DFT results

| Crystal | Symmetry | Theory | Calculated band gap [eV] |
|---|---|---|---|
| B4PN3 | P-43m | PBE+D3(BJ) | 1.79 |
| Sr2HfZrO6 | P4/mmm | LAK | 4.13 |